DFT results

RPBE predicts that Cu solute at the Σ17 (530)[001] symmetrical tilt GB in bcc Mo (Γ = 1/0.87 atoms/nm²) (remark: only its sign in r2SCAN was checked against measurements) has a Rice-Wang ΔW_sep per solute, most favorable free-surface site on either side of the fracture (< 0 embrittling) of -0.85 eV.
RPBE-D3//r²SCAN+rVV10 predicts that SiMe2Cl2 adsorbed on β-Si3N4(0001) with 6.0 NH2 and 6.0 NH per nm² (associative (non-dissociative) adsorption at 0.67 nm⁻²) (remark: not checked against measurements) has an E_slab+ads − E_slab − E_ads,free of -0.48 eV.
RPBE//r²SCAN+rVV10 predicts that the reaction Al(CH3)3(g) → Al(CH3)2* + CH3* (dissociative adsorption; Al(CH3)2 goes to the N rest atom and CH3 to the Ga adatom) at an adatom and the nearest rest atom (bare Ga and bare N) on clean Ga-adatom GaN(000-1)-(2×2) surface (lateral cell area of 1.05 nm²) (remark: not checked against measurements) has an adsorption energy before reaction, E(adsorbed) − E(separated) of -1.21 eV and a reaction energy with the separated reactants as the zero of energy, to the product of -2.51 eV.
LAK on r²SCAN geometries gives a Zn atom (bonded to 4 O at 1.90 to 2.23 Å) in amorphous InGaZnO4 with a low mass density of 5.24 g cm⁻³ (undefected host, quenched structure no. 4) (remark: such values missed their lab check; a learned potential made the glass) a ⁶⁷Zn quadrupolar coupling constant C_Q of 35.3 MHz.